formula, space group, system, method, remark, average DOS within approximately ±0.4 eV of the Fermi level [states/eV per atom]
ReMoHfWSe8, Pmm2, -, DFT-LDA, -, 0.438
HfSi5C4Ge2, Pmm2, -, DFT-LDA, -, 0.188
titanium niobium molybdenum nitride (Ti2NbMoN4), P-3m1, -, GGA-PBE, -, 0.590
GaAgOSe, R3m, -, PBE+D3(BJ), -, 0.260
barium nitride (Ba3N), P-31m, "neutral missing N atom, 24-atom supercell", GGA-PBE, -, 1.089
PdPt3GeSi3, Pm, "Si-site Al (next to 1 Pd, 5 Pt and 2 Si), 1 out of 12", GGA-PBEsol, -, 0.245
Al3Ag intermetallic, Pm-3m, "neutral missing Ag atom, 32-atom supercell", PBE+D3(BJ), doubtful, 0.391
titanium molybdenum nitride (TiMoN2), P-6, -, r²SCAN, -, 0.289